Simulation summary

Zr4AlC2 [Cmcm]
functional: r2SCAN meta-GGA
crystallographic density Dx: 5.89 g/cc
energy relative to competing phases: 62 meV per atom
E_coh: 6.67 eV atom⁻¹
electronic DOS g(EF): 0.45 per eV per atom

A15 Cr3Si, (221) facet
functional: r2SCAN meta-GGA
γ_surf: 2.49 J m-2

HfTiC2 [R-3m]
functional: Meep, on r2SCAN+rVV10
extinction ratio of the wire grid at 248 nm: 34.8 dB
pass-axis transmittance of the wire grid at 248 nm: 44 %

In3GaTe4 [I-42m], (110) facet
functional: r2SCAN+rVV10
ionization potential (IP): 4.25 eV

Ta3O7F [Cmmm]
functional: HSE06 hybrid DFT
computed electronic band gap: 3.77 eV

MnNi5 [Cmmm], (010) surface
functional: r2SCAN meta-GGA
electron work function: 4.64 eV

MgFeGaO4 [P4122]
functional: r2SCAN meta-GGA
volume per atom: 10.3 A^3/atom

Mg3ZnS4 [Pmn21], temperature: 900, bands: hse06, carriers: electrons, doping: 19
functional: r2SCAN's bands fitted to HSE06's (with spin-orbit coupling)
energy gap Eg of the band structure used, at the HSE06+SOC level: 4.27 eV